O-vacancy complex with 2 N in place of 2 neighboring O, near the interface between amorphous HfO₂ and the amorphous InGa₃Zn₂O₈ beneath it, d_int = 0.7 Å (in a-InGa₃Zn₂O₈, from interface #1); HSE06 (remark: one site in one model; the defect moves or rebonds away from this site; includes a wider rearrangement of the stack; this method missed its lab check); transition level above valence band of amorphous InGa3Zn2O8 (+4/+3) 1.80 eV
an O vacancy with added H near the interface of amorphous Al2O3 on amorphous InGa3Zn2O8, 5.2 Å into the amorphous Al2O3 from interface 1; HISS (remark: one site in one model; a metastable level in HSE06; the passivant doesn't stay bonded at the defect; the same calculation in HSE06 missed its lab check); transition level above valence band of amorphous InGa3Zn2O8 (+2/+1) 1.70 eV